DFT results

PBE run on cassiterite (stannic oxide), (001) facet, t_film = 4.9 Å finished: mean distance to the nearest neighbour = 1.988 Å, distance between the film's outermost nuclei = 3.450 Å, shortest distance between two atoms = 1.972 Å
r2SCAN run on Bi2O2Se (I4/mmm), (101) surface, 11.1 Å film (remark: doubtful: it includes the strain energy of another functional's geometry) finished: surface energy = 0.45 J/m2